1. Mg3Y3PdGa2 (space group P31m), neutral Pd-on-Mg antisite, 27-atom cell, from the pure elements: PET-OMat-S (machine-learned potential) formation energy -0.56 eV